Calculated properties

compound, symmetry, theory, bulk elastic modulus [GPa], observed
Sc3Ga2N5, C2/m, GGA-PBEsol, 211, -
Lu2O3, R-3c, GGA-PBEsol, 162, Lu2O3 (Ia-3): bulk modulus 139 GPa (293 K)
SnPb3S4, Pm-3m, GGA-PBEsol, 60, -
Cd2Ag2AsPO8, No. 38, MACE-MPA-0 (machine-learned potential), 89, -
YInAl2O6, No. 146, GGA-PBE, 175, -
LiAgO, I4/mmm, GGA-PBE, 64, -
SnSiO4, No. 3, MACE-MPA-0 (machine-learned potential), 27, -
Ga2AlPSb2, P3m1, GGA-PBEsol, 59, -
Cu2InGaSe4, I-42m, r2SCAN+rVV10, 69, -
CdMg3O4, No. 38, GGA-PBEsol, 107, -
WPN, P3m1, RPBE, 239, -
SnGe2SSe2, No. 156, PET-OMAD-S (machine-learned potential), 46, -
MnFe2Ni9, No. 123, MEAM (force field), 182, -
B2PN, No. 115, GGA-PBEsol, 232, -
CeNi2GaAs, I4mm, MACE-MPA-0 (machine-learned potential), 98, -
MnFe2Ni5, Cmmm, SevenNet-l3i5 (machine-learned potential), 131, -
TiMoFe2, No. 123, EAM (force field), 166, -
ZnSnO3, No. 12, rigid-ion Morse (force field), 143, -
W3S3TeSe2, No. 8, rev-vdW-DF2, 53, -
TaW2MoP4, No. 25, PET-MAD-S 1.6 (machine-learned potential), 214, -
K2NaSbS4, No. 121, r²SCAN, 20, -
NaBa2O6Cl, Fm-3m, PBE+D3(BJ), 96, -
Si3Ge3N8, No. 5, PET-OMat-S+D3(BJ) (machine-learned potential), 224, -
Ca2HfZrTe6, P21/c, PET-MAD-S 1.6 (machine-learned potential), 44, -
Co4AlFe3, No. 229, EAM (force field), 169, -
In4ScAlAs6, No. 156, PET-MAD-S 1.6 (machine-learned potential), 59, -
Cu6Zn, C2/m, PET-OMat-S (machine-learned potential), 133, -
Ta2VC3, No. 71, GGA-PBEsol, 330, -
Mo3SeS5, No. 8, MACE-MPA-0+D3(BJ) (machine-learned potential), 75, -
SnGe2SeTe2, No. 156, GGA-PBE, 32, -
gamma-AgI, -, PET-OMat-S (machine-learned potential), 26, bulk modulus 24.3 GPa (zincblende)
Li3Mg5, No. 229, GGA-PBE, 27, -